GaNdO12Pb2SrTi3 (space group P1) | r2SCAN | bulk modulus: 86 GPa
TlTaF6 (space group R-3) | r2SCANh | volume: 16 Å³ per atom
S3ScSi (space group R-3) | r2SCAN+rVV10 | formation energy: -1.4 eV per atom
CoFeMn (space group P21/m), (100)-oriented surface | r2SCAN | work function: 3.8 eV